## chalcopyrite ZnGeAs2 (I-42d), Ge on Zn's site
r2SCAN with HSE06 band edges results
(2+/+) CTL above the VBM: 0.74 eV
(2+/+) CTL below the CBM: 0.29 eV
(+/0) CTL above the VBM: 0.98 eV
(+/0) CTL below the CBM: 0.05 eV

## ordered Mg0.75Hg0.25Se (P-43m, No. 215), magnesium vacancy defect, in the growth regime where the defect forms most readily
r2SCAN+rVV10 with HSE06 band edges results
energy of formation for net charge +4 with the electron chemical potential at the VBM: 1.04 eV
energy of formation for net charge +3 with the electron chemical potential at the VBM: 0.87 eV
energy of formation for net charge +2 with the electron chemical potential at the VBM: 1.03 eV
energy of formation for net charge +1 with the electron chemical potential at the VBM: 1.90 eV
energy of formation for net charge 0 with the electron chemical potential at the VBM: 2.27 eV
energy of formation for net charge -1 with the electron chemical potential at the VBM: 3.07 eV

## wolframite-type MnMoO4 (P2/c), (001) surface, ending in O over O and MnMo, from the bulk band edges
r2SCAN+U results
ionization potential: 6.81 eV

## CrWF6(01-12) surface (R-3, No. 148), outermost layer F, subsurface 2 F
r2SCAN+U results
site-projected magnetic moment of the outermost Cr atoms: 3.05 μ_B
site-projected magnetic moment of the outermost W atoms: 0.83 μ_B

## ZnBe2Te3(101) surface (Cc, No. 9), outermost layer Te, subsurface ZnBe2Te, from the bulk band edges
HSE06 hybrid DFT results
E_vac − E_CBM: 2.84 eV

## BaVSi2O7(101) surface (I4/m, No. 87), outermost layer O, subsurface O and V
r2SCAN+U results
occupied surface-state level above the bulk VBM: 0.21 eV
azimuthally averaged tensile surface stress: -0.7 N/m

## BaCu2GeSe4 (P3121), Al on Ge's site, in the growth that favours it most
r2SCAN+rVV10 with HSE06 band edges results
ΔH_f (E_F = E_VBM + E_g/2): -0.07 eV

## titania(B), (110) surface, outermost layer O, subsurface O and Ti, from the bulk band edges
HSE06 hybrid DFT results
E_vac − E_CBM: 4.13 eV
measured: TiO2 (phase not stated): electron affinity 4.8 eV (single crystal, (110) face, derived from measured work function minus bulk Fermi level depth, UPS and conductivity)